DFT results

- Sr2GeO4 (space group Ama2): AM05 (remark: doubtful: it includes the strain energy of another functional's geometry) energy relative to the P21/c structure 45.43 meV/atom
- polar orthorhombic zirconium(IV) oxide: AM05 (remark: doubtful: it includes the strain energy of another functional's geometry) energy relative to the P21/c structure 21.55 meV/atom